Formula	Symmetry	System	Method	Remark	Result	lab value
Ga3N2Sb	P63mc, hexagonal	-	PW91	-	density of states within about 0.4 eV of the Fermi level 0.195 states/eV per atom	-
TaNb2CN2	C2/m	at 8 GPa	PBEsol	-	density of states within about 0.4 eV of the Fermi level 0.403 states/eV per atom	-
Co2Ni2SiGe	Pm	+0.75% uniaxial strain along [001]	revPBE	-	density of states within about 0.4 eV of the Fermi level 0.749 states/eV per atom	-
Sn3Si3C4Ge2	P3m1, trigonal	+1% uniaxial strain along [1-100]	PBEsol	-	density of states within about 0.4 eV of the Fermi level 0.157 states/eV per atom	-
InBiTe	P3m1	on the lattice of InBiSe	PBE	-	density of states within about 0.4 eV of the Fermi level 0.495 states/eV per atom	-
CoFe	P-3m1	-1.5% biaxial strain in the (10-10) plane	PBEsol	doubtful	density of states within about 0.4 eV of the Fermi level 1.333 states/eV per atom; largest spin moment on one atom 1.350 μB; energy relative to the unstrained cell 7.533 meV/atom; mean in-plane stress, positive in tension -7.583 GPa	unstrained CoFe (Pm-3m): ordered moment = 2.9 μB (for Fe)
NaSb3O9	P6/mmm, hexagonal	-1% biaxial strain in the (0001) plane	LDA	doubtful	density of states within about 0.4 eV of the Fermi level 0.509 states/eV per atom	-
HfTi5N6	C2/m, monoclinic	-	RPBE	-	density of states within about 0.4 eV of the Fermi level 0.440 states/eV per atom	-
MnPBr	Pca21	spins alternating (001) planes	r2SCAN	-	density of states within about 0.4 eV of the Fermi level 0.453 states/eV per atom; largest spin moment on one atom 3.360 μB	-
Nb2MoReS8	Pmm2, orthorhombic	+1.6% uniaxial strain along [100], other dimensions held	LDA	-	density of states within about 0.4 eV of the Fermi level 0.245 states/eV per atom	-
Ti3MoAl8	Amm2, orthorhombic	-0.75% uniaxial strain along [100]	TPSS	-	density of states within about 0.4 eV of the Fermi level 0.546 states/eV per atom	-
KBa2Nb3O9	P-3m1, trigonal	-	WC	-	density of states within about 0.4 eV of the Fermi level 0.200 states/eV per atom	-